First-principles data

a-InGaZnO4 obtained at a quenching rate of 270 K ps⁻¹, O atom (bonded to 1 In, 1 Ga and 1 Zn at 1.85 to 2.07 Å), defect-free quenched configuration #5 by HSE06 on r2SCAN geometries (remark: such values missed their lab check; a learned potential made the glass) -> ¹⁷O QCC (C_Q) 4.62 MHz